Formula, System, Functional, Remark, Result
chd adsorbed on Ir(111) precovered with 3.1 acac per nm², "1.61 nm² cell, acac: acetylacetonate, chd: 1,3-cyclohexadiene", optB88-vdW//rev-vdW-DF2, the same calculation in rev-vdW-DF2 missed its lab check on clean surfaces; the layer has a lower arrangement that the search missed; the search may have missed a lower arrangement of the layer, adsorption energy E_ads (negative = bound) -0.55 eV
Sb-site-doped AlSb (F-43m) with 5.4×10²⁰ S atoms per cm³ (3.12% of that sublattice), "periodic array of neutral dopants, at the undoped r2SCAN+rVV10 lattice, no spin-orbit coupling", HSE06 on r2SCAN geometries, not checked against measurements; its carriers are neither clearly free nor bound, "energy shift of the top of the valence band on doping, with the cores of the host atoms lined up -0.053 eV; valence-band-edge spectral weight after doping 95 %; VBM weight on S 0.6 %"
decomposition of adsorbed Ru(CO)₅ to adsorbed Ru(CO)₄ and CO over the ruthenium (0001) surface with 3.8 preadsorbed CO per square nanometer, 1.59 nm² cell, r2SCAN+rVV10//rev-vdW-DF2, the same calculation in rev-vdW-DF2 missed its lab check on clean surfaces' barriers; a ligand is bound by another atom than usual; it may split as it lands; the saddle is mainly another motion than the bond's breaking, reaction barrier measured from the adsorbed reactant 0.10 eV
RP Ba₅Ti₄O₁₃, "stress-free, space group Fmm2, the ideal Ruddlesden-Popper cell's axes a ≤ b", r2SCAN+rVV10, not checked against measurements, average bond angle at anions shared by neighboring octahedra 173.8 degrees; maximum deviation of the cell angles from 90° 0.2 degrees
amorphous In-Ga-O with In:Ga = 3:1, "O atom (bonded to 4 In; 3.86 Å from the defect) at an O vacancy (charge 0; the missing O was bonded to 4 In; nearest metals In at 1.7 Å, In at 2.3 Å, In at 2.6 Å, In at 2.7 Å and Ga at 2.9 Å)", r2SCAN meta-GGA, not checked against measurements; a learned potential made the glass; it may ionize in a larger cell; with the core hole its sign may differ, "initial-state O 1s core-level binding energy shift relative to the O average in the defect-free film 0.17 eV; O 1s binding energy shift in the initial-state approximation, relative to the same atom without the defect -0.09 eV"
O vacancy with 2 N in place of 2 O beside it near the interface of Al2O3 on As-terminated In0.5Ga0.5As(001), "1.0 Å into the amorphous Al2O3 from interface 1, the upper As-terminated (001) face of In0.5Ga0.5As against Al2O3", HISS, one site in one model; a metastable level in HSE06; includes a wider rearrangement of the stack; the same calculation in HSE06 missed its lab check, "ε(-1/-2) − E_VBM, In₀.₅Ga₀.₅As 0.23 eV"
"bond-breaking step (CH₃)₃CNH₂* → (CH₃)₃CNH* + H* on fluorine-precovered molybdenum (110), 10.7 F nm⁻²", 1.12 nm² cell, harmonic transition-state theory on rev-vdW-DF2, "this method missed its lab check on clean surfaces' barriers; the layer rearranges into a higher form than its reference, and a lower one may exist; the layer has a lower arrangement that the search missed; may be too fast, as any rise to the separated fragments isn't counted", log10 k_fwd (s⁻¹) at 200 °C 2.8; log10 k_fwd (s⁻¹) at 300 °C 4.5; log10 k_fwd (s⁻¹) at 400 °C 5.7
near-interface O vacancy in polar-face SiO₂/4H-SiC interface model 4, "3.3 Å into the amorphous SiO2 from interface 1, the Si face, (0001), of 4H-SiC against SiO2, total charge 0, reaction: Si-Si + a free H atom → Si• + H-Si, or a bridge of H", HISS, one path at one site in one model; may include a change elsewhere in the stack; not checked against measurements, TS energy relative to the neutral site and a gas-phase H atom 0.05 eV; final-state energy relative to the neutral site and a free H atom -2.47 eV